Computed values

Q: What does DFT (r2SCAN) give for RuAl (CsCl prototype), Σ5 (210)[001] symmetric tilt GB, S on Al site (solute swapped for an Al atom 0.2 Å from the plane of the boundary, one per 1.19 nm² of boundary area) (remark: not checked against measurements)?
A: The segregation energy from a substitutional site in bulk RuAl (negative if bound) is -0.34 eV.